{"compound": "a single Pd adatom at a close-packed step of Rh(100)", "method": "transition-state theory on r²SCAN+rVV10 with PBEsol's prefactor", "remark": "this method missed its lab check on barriers; the program warned about an electronic state; the slab's magnetism may be an artefact", "jump rate per path over the step edge to the lower terrace at 25 °C [s⁻¹]": 1.5e-07, "jump rate per path over the step edge to the lower terrace at 100 °C [s⁻¹]": 0.0011, "jump rate per path over the step edge to the lower terrace at 250 °C [s⁻¹]": 30, "jump rate per path over the step edge to the lower terrace at 400 °C [s⁻¹]": 8600}
{"compound": "bare RuAl(110)", "system": "surface Ru atom (bonded to 6 Al and 4 Ru, and to O of the adsorbate; level with the adsorbate-free surface's top heavy atom) beside intact adsorbed phenol, coverage 1.00 per nm²", "method": "RPBE ΔSCF on r²SCAN+rVV10 geometries", "remark": "its lab check passed, but had no case like this", "EB(Ru 3d5/2) − EB(substrate Ru 3d5/2) [eV]": -0.08}
{"compound": "amorphous phase of LaAlO3", "system": "reaction La-O + H2 → La-H + H-O of one molecule with one La-O bond, averaged over 3 representative bonds", "method": "rev-vdW-DF2 on r²SCAN+rVV10 geometries", "remark": "barely checked against measurements; a learned potential made the glass; probably about 0.2 eV too low, to judge by coupled cluster on molecules; the search is unsure in glasses with a metal; at some sites the attacked bond doesn't fully break; at some sites it includes a lasting rearrangement of the glass", "reaction barrier measured from the free molecule and the empty glass [eV]": 1.93}
{"compound": "CdTe", "space_group": "F-43m, no. 216", "system": "under uniaxial compression along [110], all other stress components relaxed", "method": "r2SCAN meta-GGA", "minimum phonon frequency over q-points commensurate with a small supercell at a compressive strain of 8% (excluding acoustic modes at Γ, imaginary given as negative) [THz]": 0.78, "minimum phonon frequency over q-points commensurate with a small supercell at a compressive strain of 10% (excluding acoustic modes at Γ, imaginary given as negative) [THz]": 0.69}
{"compound": "cubic Y2O3", "space_group": "Ia-3, no. 206", "system": "zirconium–germanium defect pair (Zr_Y–Ge_Y), charge +1, spin 1/2, on the Y site with 6 O at a mean 2.28 Å and the Y site with 6 O at a mean 2.28 Å, about C1 symmetry, nucleus: Y with 6 O at 2.22 to 2.37 Å, 3.81 Å from the atom with the most spin", "method": "PBEsol on HSE06 geometries", "remark": "this charge is never the stable one", "spin density integrated over the atom's Voronoi cell [electrons]": 0.010}
{"compound": "Ta2Si", "space_group": "I4/mcm, no. 140", "system": "unsupported 1.16-nm-thick nanosheet with (110) faces, made, 11 atomic layers thick, terminated on each side by Ta 0.75 Å above the next Si plane before relaxation, current in the [1-1-1] direction at 300 K", "method": "r2SCAN meta-GGA", "remark": "not checked against measurements", "ballistic conductance per unit width for a Fermi level shift of -0.2 eV [G₀/nm]": 8.75, "ballistic conductance per unit width for a Fermi level shift of -0.1 eV [G₀/nm]": 9.34, "ballistic conductance per unit width for a Fermi level shift of +0.1 eV [G₀/nm]": 7.13, "ballistic conductance per unit width for a Fermi level shift of +0.2 eV [G₀/nm]": 7.76}
{"compound": "3R-MoS2", "space_group": "R3m", "system": "Ag on Mo's site, with the pure elements as reservoirs", "method": "HSE06 hybrid DFT", "remark": "a hybrid suits this metal reservoir poorly; not checked against measurements", "formation energy for EF in the middle of the band gap [eV]": 7.19, "stable charge state q at midgap EF [e]": -1, "formation energy (charge 0, Fermi level at VBM) [eV]": 7.44, "formation energy (charge -1, Fermi level at VBM) [eV]": 7.84}
{"compound": "hydroxylated α-cristobalite SiO2(101) (single silanols, 4.9 OH/nm²)", "system": "band of the antisymmetric C-H stretch of CH2 bonded to C and Mo (one mode per cell) at the reacting site after the step O-MoCl4* + BEt3 → O-MoEtCl3* + BEt2Cl (earlier: MoCl5 binds at O-H and loses Cl as HCl), in-plane cell area of 1.6 nm²", "method": "DFT (PBEsol)", "remark": "the product may have lower forms", "d_avg of the bonds involved in the stretching mode [angstrom]": 1.098}
{"compound": "amorphous In-Ga-Zn-O (In:Ga:Zn = 5:1:6)", "system": "O atom (neighbours Zn at 2.05 Å (which has 4 O), In at 2.15 Å (6 O), In at 2.20 Å (5 O), In at 2.31 Å (5 O); 3.27 Å from the defect) at an O vacancy holding one H (charge 0; as H on metal; the missing O was bonded to 1 In, 1 Ga and 2 Zn; nearest metals Ga at 1.6 Å, In at 2.0 Å, Zn at 2.6 Å, Zn at 2.7 Å and Zn at 2.7 Å)", "method": "HSE06 on r²SCAN geometries", "remark": "not checked against measurements; a learned potential made the glass; it may ionize in a larger cell; this form is never the stable one in HSE06", "¹⁷O isotropic hyperfine coupling constant [MHz]": -59.7, "¹⁷O hyperfine principal value (smallest in magnitude) [MHz]": -49.4, "principal ¹⁷O hyperfine coupling constant of intermediate magnitude [MHz]": -49.6, "¹⁷O HFC tensor principal value of greatest magnitude [MHz]": -80.1}
{"compound": "subsurface interstitial C under the Mo(100) surface", "system": "1.3 C atoms/nm², most stable site 2.15 to 4.3 Å deep", "method": "rev-vdW-DF2", "ν_min(C) (lowest of 3 modes, fixed host) [1/cm]": 518, "vibrational wavenumber of C in the frozen host (intermediate mode of three) [1/cm]": 518, "C local vibrational mode (LVM) frequency, highest of three, host frozen [1/cm]": 884}
{"compound": "β-Si3N4", "space_group": "P63/m, no. 176", "system": "silicon–magnesium defect pair (Si_N–Mg_Si), 3-coordinate N site, mean N–Si bond length 1.73 Å, spin-only moments 1 μB (charge 0) and 0 μB (charge -1), charge -1 in a higher-lying local minimum", "method": "DD-r²SCAN", "mass-weighted displacement ΔQ between charge states 0 and -1 [amu^½ Å]": 1.74, "ΔR_max between charge states 0 and -1 [angstrom]": 0.26}
{"compound": "clean Ge(100)-p(2×2) with buckled dimers", "system": "C atom (bonded to 3 H and O) of intact adsorbed SiMe3(OMe), adsorbate coverage of 0.78 per nm²", "method": "PBEsol ΔSCF on r²SCAN+rVV10 geometries", "remark": "its lab check passed, but had no case like this", "binding energy Eb of the carbon 1s level with respect to the vacuum level of the surface without adsorbates (calibrated to one measured line) [eV]": 291.33}
{"compound": "V2AlC", "space_group": "P63/mmc, no. 194", "system": "tin-on-carbon substitution (Sn_C)", "method": "r2SCAN meta-GGA", "local magnetic moment on Sn [Bohr magnetons]": 0, "relaxation volume ΔV_rel [Å³]": 27.2, "closest Sn-V contact [angstrom]": 2.36, "closest Sn-Al contact [angstrom]": 3.01, "closest Sn-C contact [angstrom]": 3.05}
{"compound": "amorphous In-Ga-Zn-O (In:Ga:Zn = 1:4:1)", "system": "O atom (bonded to 3 Ga; 3.00 Å from the defect) at an O vacancy (charge +2; the missing O was bonded to 2 In and 1 Ga; nearest metals In at 2.3 Å, Ga at 2.7 Å, In at 2.8 Å, Ga at 3.1 Å and Ga at 3.3 Å)", "method": "HSE06 on r²SCAN geometries", "remark": "such values missed their lab check; a learned potential made the glass", "C_Q(¹⁷O) [MHz]": 6.32}
{"compound": "Si(100)-(2×1), with one OH and one H on each dimer, and every OH on the same side of the row", "system": "Cl atom (bonded to Al; one of 2 alike) of intact adsorbed AlMeCl2, coverage 0.85 per nm²", "method": "r²SCAN+rVV10", "remark": "the surface is metastable, as it has a lower form", "Cl-Al bond distance [angstrom]": 2.14, "z − z(top heavy atom of the adsorbate-free surface) [angstrom]": 0.6}
{"compound": "am-Al2O3 with a surface OH concentration of 7.2 per nm²", "system": "O atom (bonded to C and Ti, and to Al of the surface; O-C 1.45 Å, O-Ti 1.95 Å, O-surface Al 1.84 Å) of intact adsorbed Ti(OiPr)4, adsorbate coverage of 0.45 per nm²", "method": "r²SCAN+rVV10", "remark": "one small patch, and a learned potential made the glass; the surface is metastable, as it has a lower form; a bond of the surface opens", "z − z(top heavy atom of the adsorbate-free surface) [angstrom]": 0.1}